Calculated properties

## amorphous oxide with a metal composition of In:Ga:Zn = 1:3:6, O atom (neighbours Zn at 2.03 Å (which has 4 O), Zn at 2.03 Å (4 O), In at 2.16 Å (6 O), In at 2.16 Å (5 O)), defect-free, quenched sample 6, 1 eV broadening, energy scale calibrated to ZnO's measured peak
r2SCAN with a full core hole results
remark: not checked against measurements; a learned potential made the glass
oxygen K-edge photoabsorption cross section at peak 1 of 3: 1.16 Mb
cross section at the 2nd of 3 maxima in the O K-edge NEXAFS: 0.92 Mb
photoabsorption cross-section σ at the 3rd of 3 O K-edge peaks: 0.31 Mb

## zinc-blende ZnS(110), with one H2S for each top Zn, a third of them split into SH and H, recoil ejection of Zn(SH) from the surface, kick along the outward normal to the group Zn(SH) as a whole, which has 3 Zn-S bonds to the surface and whose Zn lies 2.71 Å below the highest atom, 1.22 nm² cell at 0 K, one trajectory after a recoil of 10.83 eV
r2SCAN molecular dynamics results
spin magnetic moment within the atom-centered spheres of the Zn(SH) at 275.52 fs into the trajectory: 0.38 μB

## Cl adsorbed on clean RuAl(110), coverage 16.0 nm⁻², 1.00 nm² cell
rev-vdW-DF2//r2SCAN+rVV10 results
remark: a rebuilt layer, which a real surface needn't reach; r2SCAN+rVV10 missed its lab check on level shifts; r2SCAN+rVV10's magnetism here may be an artefact
E$_{vac}$ − E$_F$: 6.07 eV
work function change relative to the unmodified surface: 1.14 eV

## α-cristobalite SiO2(101) with 4.9 single silanols per nm², band of the Si-O stretch of OH bonded to Si (2 modes per cell) at the reacting site before the step O-Ru(C5H5)* + H2O → O-Ru(OH)* + CpH (earlier: RuCp2 binds at O-H and loses Cp as CpH), 1.6 nm² cell
r2SCAN+rVV10 results
remark: such values missed their lab check in r2SCAN+rVV10
intensity-weighted average harmonic wavenumber: 921 cm-1
harmonic frequency of the deuterated isotopologue (D replacing H): 926 cm-1